Simulation summary

r2SCAN+rVV10 gives a free-standing (011) film of 8 cation layers cut from monoclinic (P21/c) HfO2 (with 3 × (O added as a peroxide) on each face per 37 Å² cell) (remark: not checked against measurements) a mean bond distance from O to its 3 nearest-neighbor cations at the surface where the vacuum level is higher of 2.08 Å, an average Bader charge of 3-fold cation-coordinated oxygen at the higher-vacuum-level surface of -1.30 e, a mean bond length of peroxide O bound to 1 cation (at the face with the higher vacuum level) of 2.02 Å, a mean Bader charge of peroxide O bound to 1 cation (at the face with the higher vacuum level) of -0.53 e, a mean bond length of peroxide O bound to 2 cations (at the face with the higher vacuum level) of 2.14 Å and a mean Bader charge of peroxide O bound to 2 cations (at the face with the higher vacuum level) of -0.65 e.
r2SCAN+rVV10 predicts that an unsupported (011) nanosheet comprising 8 cationic layers of orthorhombic Pbcn-ZrO₂ (top and bottom surfaces each with 3 H₂O added per 38 Å², Miller indices of the 5.0 × 5.6 × 5.2 Å cell) (remark: not checked against measurements; the Pbcn crystal isn't quite a minimum; sensitive to the arrangement of H) has a mean bond distance from O to its 3 nearest-neighbor cations at the surface where the vacuum level is higher of 2.14 Å, an average Bader charge of 3-fold cation-coordinated oxygen at the higher-vacuum-level surface of -1.33 e, an average bond length d of OH with 1 cation neighbor on the higher-vacuum-level side of 2.08 Å, an average net Bader charge of OH with 1 cation neighbor at the higher-vacuum-level surface of -0.68 e, an average bond length d of OH with 2 cation neighbors on the higher-vacuum-level side of 2.18 Å and a mean Bader charge on OH coordinated to 2 cations on the higher-vacuum-level side of -0.70 e.
r2SCAN+rVV10 predicts that an m-Hf₀.₅Zr₀.₅O₂ (1̄11) slab in vacuum (P21/c, 5 cation layers) (alternating Hf/Zr layers, NH substituted for O at 4 site(s) per 44 Å² cell on each side) (remark: not checked against measurements; sensitive to the arrangement of H) has a mean bond distance from O to its 3 nearest-neighbor cations at the surface where the vacuum level is higher of 2.12 Å, an average Bader charge of 3-fold cation-coordinated oxygen at the higher-vacuum-level surface of -1.33 e, a mean bond distance from O to its 4 nearest-neighbor cations at the surface where the vacuum level is higher of 2.20 Å and an average Bader charge of 4-fold cation-coordinated oxygen at the higher-vacuum-level surface of -1.36 e.